Within TASK, an O vacancy near the interface of HfO2 on GaN(0001) (2.1 Å into the amorphous HfO2 from interface 2, the N face, (000-1), of GaN against HfO2, at a site bonded to 3 Hf) (remark: one site in one model; the same calculation in HSE06 missed its lab check) is found to have a (+1/0) charge transition level above the VBM of GaN of 2.65 eV. a gallium vacancy near the interface of SiO₂ with the (11̄00) surface of GaN (depth 1.5 Å in GaN from interface 2, 4 N nearest neighbours) was studied in HISS (remark: one site in one model; the defect moves or rebonds away from this site; the same calculation in HSE06 missed its lab check), where its (+3/+1) charge transition level above the VBM of GaN equals 1.14 eV and its (+1/0) charge transition level above the VBM of GaN equals 0.55 eV. Within HISS, the nitrogen vacancy with added hydrogen near the interface of pseudomorphic Al₀.₂₅Ga₀.₇₅N on GaN(0001) (1.0 Å into the Al0.25Ga0.75N from interface 1, the Ga face, (0001), of GaN against Al0.25Ga0.75N) (remark: one site in one model; a metastable level in HSE06; the passivant doesn't stay bonded at the defect; its depth differs with its charge; the same calculation in HSE06 missed its lab check) is found to have a (+4/+3) charge transition level above the VBM of GaN of 1.05 eV. Within HSE06, Si on Ga's site with added H near the interface of Al2SiO5 on GaN(0001) (Al₂SiO₅/GaN interface 1, gallium-polar (0001) orientation of the GaN, 3.5 Å into the GaN) (remark: one site in one model; one charge is only metastable; the passivant doesn't stay bonded at the defect; this method missed its lab check) is found to have a (+2/+1) charge transition level above the VBM of GaN of 3.53 eV. Within TASK, interstitial hydrogen close to the interface between Si₃N₄ and GaN(11̄00) (3.4 Å from interface 2 in a-Si₃N₄, bonded to 1 N for q = +1 and to 1 Si for q = -1) (remark: one site in one model; one charge is only metastable; the H stays a proton, with its electrons on the stack's own atoms; not converged with the cell's size; the same calculation in HSE06 missed its lab check) is found to have a (+1/0) charge transition level above the VBM of GaN of 4.34 eV.